DFT results

At the Boltzmann equation in PET-MAD, on a structure that the potential relaxed and DFT didn't level, Ba₂BiI (R3̄m) (temperature: 300) shows a MLIP-BTE fraction of phonon thermal conductivity arising from intermode tunneling at 300 K of 7 %, a proportion of heat-carrying phonon scattering due to 4-phonon interactions at 300 K (Peierls-Boltzmann equation, machine-learning force field) of 22 %, a Λ_50 at 300 K (phonon BTE, MLIP) of 12.1 nm, a phonon thermal conductivity along a at 300 K from the BTE with MLIP force constants of 0.88 W/mK, a MLIP-based phonon thermal conductivity in the b direction at 300 K from Boltzmann transport theory of 0.88 W/mK and a lattice thermal conductivity along the c axis at 300 K (BTE, MLIP) of 0.55 W/mK.
According to Boltzmann equation in PET-MAD, on a structure that the potential relaxed and DFT didn't, Cs₂Sr₂BiAs (P4mm) (temperature: 300) has a MLIP-BTE fraction of phonon thermal conductivity arising from intermode tunneling at 300 K of 6 %, a proportion of heat-carrying phonon scattering due to 4-phonon interactions at 300 K (Peierls-Boltzmann equation, machine-learning force field) of 15 %, a Λ_50 at 300 K (phonon BTE, MLIP) of 10.1 nm, a phonon thermal conductivity along a at 300 K from the BTE with MLIP force constants of 1.04 W/mK, a MLIP-based phonon thermal conductivity in the b direction at 300 K from Boltzmann transport theory of 1.04 W/mK and a lattice thermal conductivity along the c axis at 300 K (BTE, MLIP) of 0.48 W/mK.